First-principles data

a mean-field microkinetic model on optB88-vdW//rev-vdW-DF2 (worse than guessing on published processes) predicts that thermal-mode ALD of WSi$_{2}$, step 1 WOCl$_{4}$, step 2 SiHCl$_{3}$, step 3 H$_{2}$, on the Si-terminated tetragonal WSi$_{2}$(112) growth surface (doses: 10 Pa for 2 s then 100 Pa for 10 s then 100 Pa for 10 s, with 5 s purges) (remark: this model missed its lab check; some by-products' volatility is assumed; saturation is unsure, as dense layers rebuild the surface; no growth of WSi2, with solid SiO2 favoured; that may be false, as this functional puts deposition too far uphill) has a net Si GPC at 100 °C of 0.00 atoms/nm², a net W GPC at 100 °C of 0.00 atoms/nm², a net Si GPC at 200 °C of 0.00 atoms/nm², a net W GPC at 200 °C of 0.00 atoms/nm², a net Si GPC at 300 °C of 0.00 atoms/nm² and a net W GPC at 300 °C of 0.00 atoms/nm².